Simulation summary

## antipolar orthorhombic Pbca HfO₂ with a titanium cation fraction of 3.12%, σ = 0, single SQS configuration, Hf₃₁TiO₆₄
r2SCAN results
remark: not checked against measurements
energy relative to the polar orthorhombic Pca2_1 phase: -14.7 meV per formula unit

## a-SiCN:H with 39 at.% H (modeled as Si₃₆N₂₂C₂₈H₅₄), reaction Si-N + HCl → Si-Cl + H-N of one molecule with one Si-N bond, at one 1.79 Å bond picked for a low product and as typical, with the attacked Si bonded to 4 N, and the leaving N to 3 Si at angles of 112° and 127° to the bond
PBE0-D3(BJ) on r²SCAN+rVV10 geometries results
remark: barely checked against measurements; the glass is a bond-switching model; probably about 0.2 eV too low, to judge by coupled cluster on molecules; the highest of 3 saddles; a higher saddle may lie on the way
barrier height ΔE‡ relative to the infinitely separated molecule and glass: 0.45 eV
energy barrier relative to the most stable pre-reaction complex at the bond: 0.82 eV

## In-substituted wurtzite GaN (33.3% cation-site substitution), (0001) film, ε_xx = ε_yy = +1%, single SQS cell (Ga₃₂In₁₆N₄₈), single ferroelectric domain
r2SCAN results
remark: not checked against measurements
stiffness matrix element C11: 287 GPa
stiffness matrix element C12: 111 GPa
stiffness matrix element C13: 92 GPa
stiffness matrix element C33: 305 GPa
stiffness matrix element C44: 79 GPa

## pristine Cu(111), C atom (bonded to 3 H and P; one of 3 alike) of intact adsorbed PMe3, surface concentration Γ = 1.14 nm⁻²
RPBE ΔSCF on r²SCAN+rVV10 geometries results
remark: its lab check passed, but had no case like this; the hole is probably overscreened in this small cell
C 1s core-level binding energy relative to E_F (calibrated against one experimental peak): 284.94 eV

## Si(100)-(2×1), with one NH2 and one H on each dimer, and every NH2 on the same side of the row, (dimethylamino)trimethylsilane adsorbed, 1.18 nm² cell
HSE06-D3(BJ)//r²SCAN+rVV10 results
remark: not checked against measurements
E_ads of the molecule (negative = bound): -0.61 eV

## gas-phase electron-impact dissociative ionization e + RhOBr₂ → RhBr₂⁺ + O + 2e
r²SCAN-D4//ωB97X-D3(BJ) results
remark: not checked against measurements; a ground state's spin is unsure
thermodynamic threshold energy at 0 K: 13.49 eV

## hydroxylated (0001) surface of α-quartz SiO₂ with 9.7 geminal silanol groups nm⁻², etch step (*O)2SiF(OH) + HF(g) + HF(g) → (*O)SiF2(OH) + *OH + HF(g) (HF breaking the Si-O back bond, with a second HF as the proton's relay), A = 1.44 nm² per surface cell
rev-vdW-DF2//r²SCAN+rVV10 results
remark: r2SCAN+rVV10 missed its lab check on barriers; a higher saddle may lie on the way; the saddle may be that of another motion
activation barrier relative to the adsorbed state: 1.67 eV
ΔE_TS (relative to the separated reactants): 0.57 eV
reverse activation barrier relative to the adsorbed products: 1.07 eV
E_a,overall (largest rise from any state to a later one, incl. desorption): 1.73 eV

## BF₃ on W(110)
optB88-vdW//rev-vdW-DF2 results
remark: the same calculation in rev-vdW-DF2 missed its lab check on binding energies
adsorption Gibbs free energy ΔG_ads(T, p) at T = 200 °C and p = 10 Pa, harmonic approximation: 0.56 eV
adsorption Gibbs free energy ΔG_ads(T, p) at T = 300 °C and p = 10 Pa, harmonic approximation: 0.80 eV
adsorption Gibbs free energy ΔG_ads(T, p) at T = 400 °C and p = 10 Pa, harmonic approximation: 1.04 eV

## bare Co(0001) surface, band of the in-plane vibration of H bonded to three Co (the lower in wavenumber of 2 such; one mode per cell) at the reacting site after the step EtSH → SEt* + H* (EtSH dissociates at a bond to H), A_cell = 0.8 nm²
PBEsol results
remark: not checked against measurements; the product may have lower forms
out-of-plane IR intensity per cell: 0.2 km/mol

## the aqueous cleavage of the Si-N bond of Si(OPO(OH)2)(OH)2-NHSiH3 (a cluster model of nitride in phosphoric acid) by water (helped by H3PO4), 3 further explicit waters, etchant at 1 mol/L, associative path
PBE0-D3(BJ)/SMD//B3LYP-D4 results
remark: this method missed its lab check; ωB97M-V's Si-N barriers are far below those from measured etch rates
ΔG‡ at 25 °C (maximum rise in G from the reactants or any prior minimum): 26.4 kJ/mol
log10 of the Eyring rate constant per bond (s⁻¹) at 25 °C and 1 M etchant: 8.2

## zinc-blende SiGe [F-43m], interstitial B, an ordered alloy, net spin 1 μB at charge 0 and 0 μB at charge -1, in a metastable form at charge 0
HSE06 results
remark: one charge is never the lowest (negative U); such energies were too low in their lab check
vertical luminescence energy for conduction-band electron capture, initial defect charge 0: 0.29 eV
Franck-Condon photoionization energy for electron release from charge -1: 0.86 eV
vertical emission energy for radiative hole capture at charge state -1: 0.24 eV
vertical photoionization energy for hole emission from charge state 0: 0.81 eV

## bare Ru(0001) surface, reaction [C2H2O2]H* + RuO4 → [C2H2O2]ORuO2(OH)* at a full inhibitor layer of acetic acid (bound by AcOH → C2H3O2* + ½ H2; 7.6 per nm²), slab cell with a surface area of 1.57 nm²
rev-vdW-DF2//r²SCAN+rVV10 results
remark: not checked against measurements; from a constrained structure, not a true saddle
saddle-point energy relative to the isolated reactants: 0.30 eV

## CH3 adsorbed on Al/Rh-terminated RhAl(110)
rev-vdW-DF2 results
shortest C-Al distance (adsorbate C, surface Al): 2.21 Å
shortest C-Rh distance (adsorbate C, surface Rh): 2.44 Å
d(C–H) in the adsorbate: 1.11 Å

## the gas-phase dissociative ionization e⁻ + Ta(iPr)F4 → Ta(iPr)F3 + F⁺ + 2 e⁻
PBE0-D3(BJ)//ωB97X-D3(BJ) results
remark: not checked against measurements
thermodynamic threshold energy at 0 K: 23.36 eV

## α-aluminium oxide [R3̄c], carbon-for-aluminum substitution next to an oxygen interstitial, global-minimum configuration found for each charge state
r2SCAN results
remark: not checked against measurements
lowest principal elastic dipole moment at charge -1 and E_F = E_v (positive sign: defect expands the lattice): 7.5 eV
elastic dipole tensor, middle principal component, q = -1, E_F at VBM, positive if the defect expands the lattice: 27.4 eV
largest elastic dipole eigenvalue at charge -1, Fermi energy at the valence-band maximum (positive if the lattice expands): 37.3 eV

## reaction Al(CH₃)₂Cl* + CuCl* → Al(CH₃)₂Cl₂* + Cu* on the Al-terminated θ-CuAl₂(001) surface
optB88-vdW//rev-vdW-DF2 results
remark: the same calculation in rev-vdW-DF2 missed its lab check; further bonds break past the saddle
activation energy relative to the separately adsorbed reactants: 0.58 eV

## BaTiO₃ (perovskite, 8 f.u.) with 1 Mg-for-Ti and 2 Ta-for-Ti substitutions, lowest-energy configuration found, relaxed at zero stress, space group Cm, pseudocubic axes a ≤ b ≤ c, single domain, clamped, 0 K
PBEsol results
remark: the same calculation in r2SCAN+rVV10 missed its lab check; the cell is polar, so this may be a frozen ferroelectric's response
mean static dielectric constant ε_0: 66.9
zero-frequency relative permittivity along a: 71.2
static κ along the b axis: 64.8
static permittivity parallel to the c axis: 64.8

## H interstitial in amorphous In-Sn-O (In:Sn = 9:1), charge state q = -1, hydroxyl with r(O–In) = 2.15, 2.16 Å and r(H···O) = 1.99 Å to the next O
r2SCAN results
remark: a learned potential made the glass; this method's wavenumbers just missed their lab check
O-H stretching vibration wavenumber without anharmonic correction: 3534 1/cm
bond length d(O-H): 0.976 Å
Bader atomic charge of H: 0.60 e

## bare tetragonal SrTiO3(001), SrO-ended, etch step HF(g) → F (on 2 Sr) + H (on 1 O) (HF splitting its H-F bond, starting over Sr and O), 1.21 nm² cell
HSE06-D3(BJ)//r²SCAN+rVV10 results
remark: not checked against measurements
reaction energy from the separated reactants to the product: -2.26 eV

## regular Hf–O bond near the interface between amorphous InGa₃Zn₂O₈ and amorphous HfO₂ on top of it, 3.0 Å into the amorphous HfO2 from interface 1, total charge 0, reaction: among the atoms of Hf-O + HF, a step that breaks O-Hf, O-H, O-Hf, O-Hf, Hf-O, Hf-O and Hf-F and forms Zn-O, O-Hf, O-Hf, O-Hf, O-Hf, O-Hf, O-H, Hf-F, Hf-O, Hf-F and Hf-O
r²SCAN+rVV10 results
remark: one path at one site in one model; may include a change elsewhere in the stack; not checked against measurements
E_FS − E_IS: 0.03 eV

## the gas-phase reaction Ni(PF3)4 → Ni(PF3)3 + PF3
CCSD(T)//PBE0-D3(BJ) results
BDE at 298 K: 159.0 kJ/mol

## HfSiTe (hafnium silicon telluride) [P4/nmm], r2SCAN-optimized geometry
LAK results
remark: without dispersion, so weakly bound layers or chains may lie too far apart
ρλ along the a axis at constant λ: 19.5 ×10⁻¹⁶ Ω m²
ρλ along the c axis at constant λ: 282 ×10⁻¹⁶ Ω m²
constant-mean-free-path ρλ (harmonic mean over the three principal axes): 28.2 ×10⁻¹⁶ Ω m²

## (001)-(2×1) surface of Si₀.₇₅Ge₀.₂₅ strained to silicon (−1.0%), hydrogen-terminated away from the reaction site, reaction Ge2H6(g) → GeH3* + GeH3* (dissociative adsorption; GeH3 goes to the Ge atom and GeH3 to the Si atom) at the two atoms of one dimer (bare Si and bare Ge), lateral cell area of 2.36 nm²
transition-state theory on ωB97M-V//r²SCAN+rVV10 results
remark: r2SCAN+rVV10 missed its lab check on barriers; one random arrangement of the alloy
log10 of the rate constant in s⁻¹ from the adsorbed state at 800 °C: 8.1
log10 of the rate constant in s⁻¹ from the adsorbed state at 1000 °C: 8.8

## gas-phase dissociative ionization e⁻ + ZnEt(nBu) → Zn(nBu)⁺ + C2H5 + 2 e⁻
ωB97M-V//ωB97X-D3(BJ) results
remark: not checked against measurements
thermodynamic threshold energy at 0 K: 9.60 eV

## gas-phase dissociative ionization e⁻ + BCl(OEt) → BCl⁺ + OEt + 2 e⁻
PBE0-D3(BJ)//ωB97X-D3(BJ) results
remark: not checked against measurements; a structure keeps a stray imaginary mode
thermodynamic threshold energy at 0 K: 13.97 eV

## initially bare amorphous InGaZnO₄ slab with 1.7 O/nm² removed and 2 Cl added in place of each, A = 1.16 nm² per surface cell
RPBE//r²SCAN+rVV10 results
remark: one patch of a glass that a learned potential made
E_vac(modified) − E_vac(unmodified), each relative to the potential deep in the slab: 0.49 eV

## Ge(001) 2×1 surface without co-adsorbates, reaction Cl* + H* → HCl(g) (recombinative desorption) at the two atoms of one dimer (Ge-Cl and Sn-H), lateral cell area of 2.56 nm²
r²SCAN+rVV10 results
remark: this method missed its lab check on barriers
E_act: 1.44 eV
E_a,rev (from adsorbed products): 0.18 eV
E_a,overall incl. desorption (largest energy increase from any state to a later one): 1.56 eV

## Mg-substituted wurtzite ZnO (33.3% cation-site substitution), (0001) film under 0% biaxial strain, one quasirandom Zn₃₂Mg₁₆O₄₈ supercell, lowest of the unconstrained polarization-reversal paths found, 48 f.u. reversed
PBEsol results
remark: not checked against measurements
energy barrier for polarization reversal: 53.5 meV per formula unit

## reaction Ti(N(CH3)2)(Cp)* → Ti(Cp)* + N(CH3)2* on Al-terminated Al3Ti(110)
optB88-vdW//rev-vdW-DF2 results
remark: the same calculation in rev-vdW-DF2 missed its lab check; the program warned about an electronic state
activation energy (E_a) relative to the adsorbed reactant state: 0.88 eV

## bare CoSi2(111), ending in a Si-Co-Si trilayer, Si atom (in Cl5Si2; bonded to 3 Cl and Si) of reacted Si2Cl6 (split into Cl5Si2 (on Co) and Cl (on Co and Si)), coverage 0.91 per nm²
RPBE ΔSCF on r²SCAN+rVV10 geometries results
remark: not checked against measurements; other products may be lower
Si 2p3/2 core-level shift (CLS) referenced to Si with 3 Cl and one Si as neighbors in the free Si₂Cl₆ molecule, with the surface's pre-adsorption work function added: -2.31 eV

## single gas-phase pair of neutral Ru and Lu atoms, lowest-energy state found, zero impact parameter, as a function of c.m. collision energy
scalar-relativistic r²SCAN results
remark: not checked against measurements
turning-point distance for a collision energy of 1 eV: 1.693 Å
turning-point distance for a collision energy of 3 eV: 1.636 Å
turning-point distance for a collision energy of 10 eV: 1.516 Å
turning-point distance for a collision energy of 30 eV: 1.355 Å
turning-point distance for a collision energy of 100 eV: 1.136 Å
turning-point distance for a collision energy of 300 eV: 0.927 Å

## clean (100)-oriented TiN surface, surface Ti atom (bonded to 5 N, and to Cl of the adsorbate; 0.1 Å below the adsorbate-free surface's top heavy atom; one of 3 alike) beside reacted SiHCl3 (split into Cl2HSi (on Ti) and Cl (on Ti)), surface concentration Γ = 0.86 nm⁻²
RPBE ΔSCF on r²SCAN+rVV10 geometries results
remark: its lab check passed, but had no case like this; other products may be lower
Ti 2p3/2 relative binding energy (substrate line set to zero): 0.20 eV